DFT results

compound & case & theory & remark & result \\
\hline
α-cristobalite SiO2(101) with 4.9 single silanols per nm² & band of the antisymmetric Si-O stretch of O bonded to two Si (one mode per cell) at the reacting site before the step O-SiMe3* + SiH2Cl2 → O-SiH2Cl* + SiMe3Cl (earlier: SiMe3(NMe2) binds at O-H and loses NMe2 as HNMe2), 1.6 nm² cell & DFT (PBEsol) & such values missed their lab check in r2SCAN+rVV10 & band position (harmonic approximation) 1055 1/cm \\
β-Si$_3$N$_4$(10-10) (NH$_2$: 4.5 nm⁻², NH: 4.5 nm⁻²) & band of the Si-N stretch of NH2 bonded to Si (2 modes per cell) at the reacting site after the step N-H* + Hf(NMe2)4 → N-Hf(NMe2)3* + HNMe2, simulation cell of 1.3 nm² & rev-vdW-DF2 & such values missed their lab check in r2SCAN+rVV10; the product may have lower forms & intensity-weighted band centre (harmonic) 789 1/cm \\